Simulation summary

formula	system	functional	remark	common logarithm of the high-pressure limiting rate coefficient in cm³ molecule⁻¹ s⁻¹ at 100 °C	common logarithm of the high-pressure limiting rate coefficient in cm³ molecule⁻¹ s⁻¹ at 200 °C	common logarithm of the high-pressure limiting rate coefficient in cm³ molecule⁻¹ s⁻¹ at 300 °C	common logarithm of the high-pressure limiting rate coefficient in cm³ molecule⁻¹ s⁻¹ at 400 °C
gas-phase formation of WOI4 and HF from WOFI3 and HI by protonolysis	-	transition-state theory with Eckart tunneling on CCSD(T)//ωB97X-D3(BJ)	the same calculation in ωB97M-V missed its lab check on rates; its basis overbinds saddles with such heavy atoms, so the barrier is probably too low	-20.2	-19.0	-18.2	-17.5
gas-phase protolysis Ru(CH3)Cp(CO)2 + HCOOH → Ru(HCOO)(CH3)(CO)2 + CpH	-	transition-state theory with Eckart tunneling on r²SCAN-D4//ωB97X-D3(BJ) (ωB97X-V for some structures)	the same calculation in ωB97M-V missed its lab check on rates; part of the path wasn't followed, so the barrier may be higher	-30.9	-27.5	-25.3	-23.7
gas-phase protolysis Hf(N(CH3)2)4 + (CH3)3CNH2 → Hf((CH3)3CNH)(N(CH3)2)3 + HN(CH3)2	-	transition-state theory with Eckart tunneling on PW6B95-D3(BJ)//ωB97X-D3(BJ)	the same calculation in ωB97M-V missed its lab check on rates	-17.6	-17.3	-17.1	-16.9
the gas-phase protolysis Ni(CH2CHCH2)2 + PH3 → Ni(CH2CHCH2)(PH2) + CH3CHCH2	-	transition-state theory with Eckart tunneling on PW6B95-D3(BJ)//ωB97X-D3(BJ)	the same calculation in ωB97M-V missed its lab check on rates	-26.9	-24.0	-22.1	-20.7
the gas-phase protolysis MoI4 + (CH3)3CNH2 → Mo((CH3)3CNH)I3 + HI	-	transition-state theory with Eckart tunneling on ωB97M-V//ωB97X-D3(BJ)	this method missed its lab check on rates	-21.0	-19.8	-18.9	-18.3
the gas-phase ligand exchange Al(CH3)2Cl + Si(CH3)3(N(CH3)2) → Al(N(CH3)2)(CH3)2 + SiCl(CH3)3	-	transition-state theory with Eckart tunneling on ωB97M-V//ωB97X-D3(BJ)	not checked against measurements	-22.0	-20.9	-20.2	-19.6
gas-phase abstraction from Al(CH3)2Cl by CF3 to form Al(CH2)(CH3)Cl and CHF3	-	transition-state theory with Eckart tunneling on PBE0-D3(BJ)//ωB97X-D3(BJ)	-	-17.9	-17.3	-16.9	-16.5
gas-phase oxidative addition Pt(CH3)2(cod) + CH3CH2I → Pt(C2H5)(CH3)2(cod)I	cod: 1,5-cyclooctadiene	transition-state theory with Eckart tunneling on ωB97M-V//ωB97X-D3(BJ)	this method missed its lab check on rates; may be far slower at low pressure; backside and radical paths weren't searched	-37.0	-32.4	-29.4	-27.2
gas-phase formation of Si(NH2)4 and HF from SiF(NH2)3 and NH3 by protonolysis	-	transition-state theory with Eckart tunneling on PW6B95-D3(BJ)//ωB97X-D3(BJ)	the same calculation in ωB97M-V missed its lab check on rates; part of the path wasn't followed, so the barrier may be higher	-28.4	-25.4	-23.5	-22.1
gas-phase ligand exchange Ni(acac)2 + Al(CH3)3 → Ni(acac)(CH3) + Al(acac)(CH3)2	acac: acetylacetonate	transition-state theory with Eckart tunneling on PW6B95-D3(BJ)//ωB97X-D3(BJ)	not checked against measurements; a ground state's spin is unsure; overstated, as the saddle lies below the reactants	-10.2	-11.5	-12.3	-12.9
gas-phase abstraction from WO2Cl2 by SiCl3 to form WO2Cl and SiCl4	-	transition-state theory with Eckart tunneling on CCSD(T)//ωB97X-D3(BJ)	not checked against measurements; strong spin-orbit coupling is left out; its basis overbinds saddles with such heavy atoms, so the barrier is probably too low	-18.4	-17.8	-17.3	-17.0
homogeneous gas reaction VOCl3 + SiH2Cl2 → V(SiH2ClO)Cl4 (addition route)	-	transition-state theory with Eckart tunneling on PBE0-D3(BJ)//ωB97X-D3(BJ)	not checked against measurements; may be far slower at low pressure	-30.5	-27.2	-25.1	-23.5